First-principles data

CsN3 (space group P4/mmm) was studied in DFT-HSE06, where its calculated smallest direct gap equals 5.055 eV.
Within r2SCAN+D3(BJ), Ba2GaSbO6 (space group Fm-3m) is found to have a formation energy of -2.49 eV/atom.